Simulation summary

| Compound | Case | Theory | Remark | Result |
|---|---|---|---|---|
| free-standing (101) slab of tetragonal (P42/nmc) HfO2 with 5 cation layers | indexing cell 3.6 Å × 3.6 Å × 5.2 Å, HCl uptake of 1 per 45 Å² per side | one-shot HSE06 on r2SCAN+rVV10 orbitals and geometries | not checked against measurements; sensitive to the arrangement of H; the k-mesh can miss a band edge | electron affinity (from the bulk band edge, mean of both faces) 2.50 eV |
| unsupported 5-cation-layer slab model of the rutile (P42/mnm) SnO2 (100) surface | uncovered surfaces | r2SCAN+rVV10 | not checked against measurements; the k-mesh can miss a band edge | electron affinity (from the bulk band edge, mean of both faces) 6.60 eV |
| a free-standing (100) film of 6 cation layers cut from monoclinic (P21/c) ZrO2 | with 2 NH3 taken up on each face per 28 Å² cell | one-shot HSE06 on r2SCAN+rVV10 orbitals and geometries | not checked against measurements; sensitive to the arrangement of H; the k-mesh can miss a band edge | electron affinity (from the bulk band edge, mean of both faces) -0.09 eV |
| a free-standing (210) film of 16 cation layers cut from rock salt (Fm-3m) MgO | bare | one-shot HSE06 on r2SCAN+rVV10 orbitals and geometries | not checked against measurements; the k-mesh can miss a band edge | electron affinity (from the bulk band edge, mean of both faces) -0.21 eV |
| freestanding (111)-oriented Hf0.5Zr0.5O2 thin film 5 cation layers thick, cut from the ferroelectric orthorhombic Pca2_1 phase | c-axis polarization, plane-by-plane Hf/Zr alternation, 1 extra F⁻ on the + surface and as many extra H⁺ on the − surface per 45 Å² cell | r2SCAN+rVV10 | not checked against measurements; sensitive to the arrangement of H; the k-mesh can miss a band edge | electron affinity (from the bulk band edge, polarization's positive face) 3.07 eV; electron affinity (from the bulk band edge, polarization's negative face) 1.88 eV |
| unsupported 10-cation-layer slab model of the rutile (P42/mnm) TiO2 (001) surface | in-plane lattice: relaxed, reference area: as cut, surfaces: bare | r2SCAN+rVV10 | not checked against measurements; the k-mesh can miss a band edge | electron affinity (from the bulk band edge, mean of both faces) 3.77 eV |
| a free-standing (100) film of 6 cation layers cut from θ (C2/m) Al2O3 | indexed on a 11.8 × 2.9 × 5.6 Å cell, at +2% biaxial strain, bare | HSE06 on r2SCAN+rVV10 geometries | not checked against measurements; the k-mesh can miss a band edge | electron affinity (from the bulk band edge, mean of both faces) 1.35 eV |